{"formula": "calcium nickel aluminum silicide (Ca2Ni4AlSi3)", "sg": "P-4m2, No. 115", "xc": "DFT-r2SCAN", "computed bandgap [eV]": 0.00}
{"formula": "Sr5(AsO4)3Cl", "sg": "P63/m, No. 176", "xc": "DFT-r2SCAN", "computed bandgap [eV]": 4.87}
{"formula": "Cs2PuI4Cl2", "sg": "C2/m", "xc": "DFT-HSE06", "computed bandgap [eV]": 1.55}
{"formula": "intermetallic Y2PtSn2", "sg": "C2/m, No. 12", "xc": "DFT-HSE06", "computed bandgap [eV]": 0.00}